tetragonal AlCuCoPt [P4mm], constrained to the TiCoCuAl lattice | DFT-PBEsol | D(E) averaged from about 0.2 eV below to about 0.2 eV above E$_{F}$ 0.879 states/eV per atom | average v$_{F}$ 2.650 10⁵ m/s | spin polarization near the Fermi level -52.11 % | largest atomic spin magnetic moment 1.063 Bohr magnetons
tetragonal IrO$_{2}$ [P4$_{2}$/mnm] | DFT-PBEsol | D(E) averaged from about 0.2 eV below to about 0.2 eV above E$_{F}$ 0.467 states/eV per atom
CrSi2-type Al$_{2}$W | DFT-PBEsol | D(E) averaged from about 0.2 eV below to about 0.2 eV above E$_{F}$ 0.736 states/eV per atom
cubic MnSi [P2$_{1}$3], constrained to the MnGe lattice | DFT-PBE | D(E) averaged from about 0.2 eV below to about 0.2 eV above E$_{F}$ 0.535 states/eV per atom | spin polarization near the Fermi level -14.51 % | largest atomic spin magnetic moment 2.138 Bohr magnetons; vs experiment: unstrained MnSi (cubic B20, P213): ordered moment = 0.4 μB (for Mn, helimagnetic ordered state)
orthorhombic WTaAs$_{2}$ [Pmm2], -1.2% (100) biaxial strain | DFT (r2SCAN) | D(E) averaged from about 0.2 eV below to about 0.2 eV above E$_{F}$ 0.378 states/eV per atom | average v$_{F}$ 4.376 10⁵ m/s | E$_{strain}$ 5.983 meV atom⁻¹ | avg. in-plane stress (+ = tension) -4.913 GPa
A15 Nb$_{3}$Sb, +2% (111) biaxial strain | DFT (r2SCAN) | D(E) averaged from about 0.2 eV below to about 0.2 eV above E$_{F}$ 0.540 states/eV per atom | E$_{strain}$ 12.11 meV atom⁻¹ | avg. in-plane stress (+ = tension) 5.113 GPa
ZrMoN2 [P-6m2] | DFT-PBE | D(E) averaged from about 0.2 eV below to about 0.2 eV above E$_{F}$ 0.414 states/eV per atom | average v$_{F}$ 4.416 10⁵ m/s
hexagonal VBiSe$_{4}$ [P-6m2] | DFT (LDA) | D(E) averaged from about 0.2 eV below to about 0.2 eV above E$_{F}$ 0.582 states/eV per atom | spin polarization near the Fermi level -22.53 % | largest atomic spin magnetic moment 1.150 Bohr magnetons
SnPbZrNbO6 [Imm2] | SCAN | D(E) averaged from about 0.2 eV below to about 0.2 eV above E$_{F}$ 0.253 states/eV per atom
MoReS4 [P-6m2] | DFT (r2SCAN) | D(E) averaged from about 0.2 eV below to about 0.2 eV above E$_{F}$ 0.633 states/eV per atom
cubic Zn$_{2}$Sr [Fd-3m] | DFT (LDA) | D(E) averaged from about 0.2 eV below to about 0.2 eV above E$_{F}$ 0.712 states/eV per atom
cubic In$_{2}$IrLi [Fm-3m] | DFT-PBE | D(E) averaged from about 0.2 eV below to about 0.2 eV above E$_{F}$ 0.379 states/eV per atom | average v$_{F}$ 8.704 10⁵ m/s | VRH shear modulus G 39.03 GPa | E$_{VRH}$ 104.0 GPa | C$_{11}$ 125.8 GPa | C$_{12}$ 92.17 GPa
trigonal VHf$_{3}$C$_{2}$N$_{2}$ [P3m1] | DFT (r2SCAN) | D(E) averaged from about 0.2 eV below to about 0.2 eV above E$_{F}$ 0.661 states/eV per atom
hexagonal SnMoSe$_{4}$ [P-6m2] | vdW-DF-cx | D(E) averaged from about 0.2 eV below to about 0.2 eV above E$_{F}$ 0.339 states/eV per atom
hcp Mg | DFT (r2SCAN) | D(E) averaged from about 0.2 eV below to about 0.2 eV above E$_{F}$ 0.335 states/eV per atom | energy relative to the R-3m phase -4.91 meV atom⁻¹
B5PSc [P4mm, tetragonal], lattice parameters set to SmB5P values | DFT-PBE | D(E) averaged from about 0.2 eV below to about 0.2 eV above E$_{F}$ 0.424 states/eV per atom
CuAuO2 [R-3m], at 6 GPa | DFT-PBE | D(E) averaged from about 0.2 eV below to about 0.2 eV above E$_{F}$ 0.912 states/eV per atom | average v$_{F}$ 2.686 10⁵ m/s
L1₁-ordered CuPt, -1% (0001) biaxial strain | MS2 | D(E) averaged from about 0.2 eV below to about 0.2 eV above E$_{F}$ 0.429 states/eV per atom | average v$_{F}$ 7.458 10⁵ m/s
orthorhombic SnNbPb$_{2}$O$_{6}$ [Pmm2] | DFT-PBE | D(E) averaged from about 0.2 eV below to about 0.2 eV above E$_{F}$ 0.133 states/eV per atom
rock-salt HfN [Fm-3m], +2.4% biaxial strain in the (111) plane | DFT-PBE | D(E) averaged from about 0.2 eV below to about 0.2 eV above E$_{F}$ 0.304 states/eV per atom | average v$_{F}$ 10.68 10⁵ m/s | avg. in-plane stress (+ = tension) 10.03 GPa
tetragonal RuMoRbAs$_{2}$ [I-4m2], +2.4% strain applied along the [110] axis | DFT-PBE | D(E) averaged from about 0.2 eV below to about 0.2 eV above E$_{F}$ 0.635 states/eV per atom | E$_{strain}$ 2.259 meV atom⁻¹ | σ (uniaxial, tension positive) 1.625 GPa
CoAg2Al [P3m1], +1.5% uniaxial strain along [11-20], other dimensions held | DFT-PBEsol | D(E) averaged from about 0.2 eV below to about 0.2 eV above E$_{F}$ 0.654 states/eV per atom | average v$_{F}$ 3.864 10⁵ m/s | spin polarization near the Fermi level -39.07 % | E$_{strain}$ 1.787 meV atom⁻¹ | σ (uniaxial, tension positive) 2.762 GPa
trigonal TiZrNbO$_{6}$ [P3m1] | DFT (r2SCAN) | D(E) averaged from about 0.2 eV below to about 0.2 eV above E$_{F}$ 0.487 states/eV per atom | spin polarization near the Fermi level 100 % | largest atomic spin magnetic moment 0.514 Bohr magnetons
tetragonal NiCoSi$_{2}$ [P4/mmm], -3.6% (100) biaxial strain | DFT-PBE | D(E) averaged from about 0.2 eV below to about 0.2 eV above E$_{F}$ 0.583 states/eV per atom | E$_{strain}$ 7.136 meV atom⁻¹ | avg. in-plane stress (+ = tension) -1.856 GPa